Computed values

We ran DFT (PBEsol) on the band of the Si-O stretch of OH bonded to Si (mixed with the motion of the slab's own bonds; the higher in wavenumber of 2 such; 2 modes per cell) at the reacting site after the step O-SiMe3* + SiCl4 → O-SiCl3* + SiMe3Cl (earlier: SiMe3(NMe2) binds at O-H and loses NMe2 as HNMe2) on hydroxylated α-cristobalite SiO2(101) (single silanols, 4.9 OH/nm²) (1.6 nm² surface cell) (remark: the product may have lower forms) and found that its bond length averaged over the stretching bonds is 1.625 Å.